Simulation summary

## gaseous InF3(CO), name: carbonyltrifluoroindium
G0W0@ωB97X-D3(BJ)//ωB97X-D3(BJ) results
binding energy of the occupied level numbered 1 from the HOMO, degenerate sets counted once: 13.8 eV